Simulation summary

Q: What does r²SCAN give for LaO4Pa (space group R-3m)?
A: The net magnetic moment μ is 0.00 μ_B/atom.

Task: estimate the r²SCAN result for Ni3Si2Th2 (space group Cmcm).
Answer: net magnetic moment μ 0.00 μ_B/atom

Task: estimate the r2SCAN+rVV10 result for As2BaLi2 (space group I4/mmm).
Answer: net magnetic moment μ 0.00 μ_B/atom

Q: What does GGA-PBE give for delafossite silver aluminum oxide (space group R-3m)?
A: The net magnetic moment μ is 0.00 μ_B/atom.